First-principles data

Crystal & Symmetry & Functional & Result \\
\hline
orthorhombic NiLaN3 & Cmmm & DFT-r2SCAN & unsigned quadrupole coupling constant (QCC) of Ni 7.30 MHz; highest Ni NQR frequency 3.65 MHz \\
CsCuBrF2 & Cmcm & r2SCAN+U & ⟨q_Bader⟩(Cs) 0.91 e; ⟨q_Bader⟩(Cu) 1.21 e; ⟨q_Bader⟩(Br) -0.59 e; ⟨q_Bader⟩(F) -0.77 e \\